DFT results

the aqueous equilibrium [Pb(H2O)6]²⁺ + C5H7O2⁻ ⇌ [Pb(C5H7O2)(H2O)3]⁺ + 3 H2O, ligand, in any protonation state: acetylacetonate / r2SCAN-D4/SMD//B3LYP-D4 with no outer waters (remark: the same calculation in ωB97M-V/SMD missed its lab check; the method's mean absolute error on like measurements is 8.8 log units) / log10 of the association constant at 25 °C: 13.4